| compound | symmetry | system | method | remark | surface energy [J m-2] | experimental value |
|---|---|---|---|---|---|---|
| orthorhombic GeO4Sn | Cmmm, No. 65 | (0 1 0) face, 13.3 Å film | SCAN | doubtful: it includes the strain energy of another functional's geometry | 1.33 | - |
| TiSe | Pnma | (010) surface, 6.8 Å film | PBE | doubtful: it includes the strain energy of another functional's geometry | 0.95 | - |
| wurtzite GaP | P63mc | (10-10) surface, 10.0 Å film | PET-MAD-S 1.6+D3(BJ) (machine-learned potential) | - | 0.94 | GaP (zinc-blende, F-43m): surface energy = 1.9 J/m² ((110) face) |
| orthorhombic silica | Pna2_1, No. 33 | (0 1 0) face, 14.2 Å film | MACE-MPA-0 (machine-learned potential) | - | 1.87 | SiO2 (amorphous): mean surface energy = 0.27 J/m² (surface enthalpy) |
| L11 CuNi | - | (10-10) face, 5.6 Å film | LDA | - | 2.55 | - |
| orthorhombic Co2HfSi2W | Pmc2_1, No. 26 | (0 1 0) face, 21.2 Å film | PET-OMat-S (machine-learned potential) | - | 2.51 | - |
| rhombohedral PbSSnTe | R3m, No. 160 | (11-20) face, 8.6 Å film | PET-OMat-S (machine-learned potential) | - | 0.16 | - |
| monoclinic lead chromate | - | (0 0 1) face, 3.5 Å film | PBEsol | doubtful | 0.24 | - |
| neighborite (sodium magnesium fluoride) | - | (0 0 1) face, 10.7 Å film | PBEsol | - | 0.67 | - |
| WC-type molybdenum mononitride | P-6m2, No. 187 | (11-20) face, 5.7 Å film | LDA | doubtful: it includes the strain energy of another functional's geometry | 2.43 | - |
| orthorhombic GaInP2 | Pmn2_1, No. 31 | (1 0 0) face, 4.0 Å film | PET-OMAD-S (machine-learned potential) | - | 0.60 | - |
| hexagonal hafnium nitride | P6_3/mmc, No. 194 | (10-10) face, 5.5 Å film | PBEsol | - | 2.45 | - |
| cubic sodium iodide | Fm-3m, No. 225 | (1 1 0) face, 4.5 Å film | vdW-DF-cx | - | 0.26 | - |
| tetragonal bismuth oxyselenide | I4/mmm, No. 139 | (1 0 1) face, 7.4 Å film | PBEsol | - | 0.47 | - |
| CdSb-type zinc monoantimonide | - | (0 0 1) face, 8.1 Å film | PET-OMat-S (machine-learned potential) | - | 0.24 | - |
| hexagonal lanthanum copper oxysulfide | P-6m2, No. 187 | (11-20) face, 4.0 Å film | PBE | - | 0.30 | - |